First-principles data

Sc3CoAl3Ge2 [P-62m] | DFT (r2SCAN) | lowest zone-center optical phonon frequency (negative if imaginary) 173.2 cm⁻¹
LaAgSeS [P3m1] | DFT-PBEsol | lowest zone-center optical phonon frequency (negative if imaginary) 12.61 cm⁻¹ | direction-averaged optical dielectric constant 7.947 | long-wavelength index of refraction (isotropic average) 2.819
InGa5Bi6 [P3m1], on the lattice of InGa5Sb6 | DFT (r2SCAN) | lowest zone-center optical phonon frequency (negative if imaginary) 14.66 cm⁻¹
rock-salt BaTe [Fm-3m], -1.5% biaxial strain in the (110) plane | DFT-PBEsol | lowest zone-center optical phonon frequency (negative if imaginary) 94.32 cm⁻¹ | isotropic average of the lattice thermal conductivity tensor at 300 K 8.643 W/(m K) | mean phonon thermal conductivity κph at 300 K, excluding phonon-isotope scattering 8.870 W/(m K)
TbRu2B2 [I4/mmm], -1.5% uniaxial strain along [110] | hybrid DFT (HSE06) | lowest zone-center optical phonon frequency (negative if imaginary) 93.92 cm⁻¹
Ba2MnTeO6 [Fm-3m], +0.75% biaxial strain in the (001) plane | hybrid DFT (HSE06) (remark: not the ground state) | lowest zone-center optical phonon frequency (negative if imaginary) 93.14 cm⁻¹
PdNiO2 [R-3m], +1% biaxial strain in the (0001) plane, other dimensions held | hybrid DFT (HSE06) | lowest zone-center optical phonon frequency (negative if imaginary) -370.5 cm⁻¹
InWN3 [R3c] | DFT (r2SCAN) | lowest zone-center optical phonon frequency (negative if imaginary) 130.5 cm⁻¹ | direction-averaged optical dielectric constant 9.950 | long-wavelength index of refraction (isotropic average) 3.154 | birefringence Δn (ne − no) -0.557
CaLi2Zn2 [I4/mmm], on the lattice of CaCu2Zn2 | DFT-PBEsol | lowest zone-center optical phonon frequency (negative if imaginary) 70.49 cm⁻¹
Bi2O3 [R-3c] | DFT (r2SCAN) (remark: doubtful) | lowest zone-center optical phonon frequency (negative if imaginary) 73.86 cm⁻¹
inverse spinel Mg2TiO4 [Imma] | DFT-PBEsol | lowest zone-center optical phonon frequency (negative if imaginary) -60.49 cm⁻¹
TaNb4CN4 [P3m1] | MACE-MPA-0 (machine-learned potential) | lowest zone-center optical phonon frequency (negative if imaginary) 72.64 cm⁻¹
SnGe4 [R3m] | PET-OMat-S (machine-learned potential) | lowest zone-center optical phonon frequency (negative if imaginary) 34.74 cm⁻¹
K3Ta2BiO9 [P-3m1] | r²SCAN+D3(BJ)-ATM | lowest zone-center optical phonon frequency (negative if imaginary) 137.1 cm⁻¹ | direction-averaged optical dielectric constant 4.921 | long-wavelength index of refraction (isotropic average) 2.218 | birefringence Δn (ne − no) -0.008
TaNb2 [Cmcm] | DFT-PBEsol | lowest zone-center optical phonon frequency (negative if imaginary) 96.75 cm⁻¹
CdZn3S4 [R3m], at 6 GPa | DFT (r2SCAN) | lowest zone-center optical phonon frequency (negative if imaginary) 32.77 cm⁻¹ | direction-averaged optical dielectric constant 5.484 | long-wavelength index of refraction (isotropic average) 2.342 | birefringence Δn (ne − no) 0.051
Li2Tl2STe3 [C2] | DFT-PBEsol | lowest zone-center optical phonon frequency (negative if imaginary) 35.63 cm⁻¹
RhIn2 [P4/mmm] | DFT-PBEsol | lowest zone-center optical phonon frequency (negative if imaginary) 85.08 cm⁻¹
RhNi2Ag3 [P4/mmm], on the lattice of RhNi2Zn3 | MACE-MPA-0 (machine-learned potential) | lowest zone-center optical phonon frequency (negative if imaginary) 129.9 cm⁻¹
Ti2NbMoSi4 [Pmm2] | DFT-PBEsol | lowest zone-center optical phonon frequency (negative if imaginary) 77.37 cm⁻¹
TiAu4 [I4/m], -1.5% uniaxial strain along [100] | DFT (r2SCAN) | lowest zone-center optical phonon frequency (negative if imaginary) 66.84 cm⁻¹
TaW2S4 [C2/m] | DFT-PBEsol | lowest zone-center optical phonon frequency (negative if imaginary) 122.9 cm⁻¹
La2PdCu [Amm2] | MACE-MPA-0 (machine-learned potential) | lowest zone-center optical phonon frequency (negative if imaginary) 63.53 cm⁻¹
Ba2SrNa [P4mm] | PET-MAD-S 1.6 (machine-learned potential) | lowest zone-center optical phonon frequency (negative if imaginary) 42.47 cm⁻¹
chi-WCo3, -2% biaxial strain in the (0001) plane | PET-OMat-S (machine-learned potential) | lowest zone-center optical phonon frequency (negative if imaginary) 110.1 cm⁻¹
Y3GeTe2 [P-3m1] | DFT-PBEsol | lowest zone-center optical phonon frequency (negative if imaginary) 79.59 cm⁻¹ | phonon resistivity ρph perpendicular to c at T = 300 K 28.98 μΩ·cm | c-axis resistivity due to electron-phonon scattering at 300 K 26.12 μΩ·cm | electron-phonon coupling constant λ 0.292 | mean free path le of conduction electrons at 300 K 8.335 nm
RbKBaSrCl6 [R3] | DFT (r2SCAN) | lowest zone-center optical phonon frequency (negative if imaginary) 56.14 cm⁻¹ | direction-averaged optical dielectric constant 2.348 | long-wavelength index of refraction (isotropic average) 1.532 | birefringence Δn (ne − no) -0.009
GaS [C2/m] | HSE06+D3(BJ) | lowest zone-center optical phonon frequency (negative if imaginary) 67.95 cm⁻¹
IrCuAl2 [Fm-3m] | DFT (LDA) | lowest zone-center optical phonon frequency (negative if imaginary) 121.9 cm⁻¹
CdHg2Zn2S5 [I-4m2] | MACE-MPA-0 (machine-learned potential) | lowest zone-center optical phonon frequency (negative if imaginary) 26.55 cm⁻¹
SiBiTe3 [R-3] | DFT (LDA) | lowest zone-center optical phonon frequency (negative if imaginary) 31.57 cm⁻¹
LaTi2InC [P4/mmm] | hybrid DFT (HSE06) | lowest zone-center optical phonon frequency (negative if imaginary) -75.76 cm⁻¹